Simulation summary

aminated monoclinic HfO₂(001) (bridging NH₂: 3.8 nm⁻², bridging OH: 3.8 nm⁻²), surface Hf atom (bonded to 6 O, and to O of the adsorbate; 1.6 Å below the adsorbate-free surface's top heavy atom) beside reacted acetylacetone (enol) (split into C5H7O2 (on Hf) and H (on N)), θ = 0.95 nm⁻²; r²SCAN on r²SCAN+rVV10 geometries (remark: the surface is metastable, as it has a lower form; other products may be lower); Bader charge on Hf in the ground state: 2.64 e; Bader atomic charge q(Hf) in the core-hole final state, hole charge counted: 2.78 e